Simulation summary

compound	symmetry	case	method	remark	result
GeSi<sub>11</sub>	C222	neutral lithium interstitial defect, periodic cell with 24 atoms	DFT (r2SCAN)	-	calculated widest gap near the Fermi level 0.724 eV; calculated gap between filled and empty levels 0.000 eV
ordered Lu<sub>2</sub>Sn<sub>1.5</sub>Ge<sub>0.5</sub>O<sub>7</sub>	R-3m	-	DFT (r2SCAN)	doubtful	hole mass (harmonic mean over directions) 1.138 m_e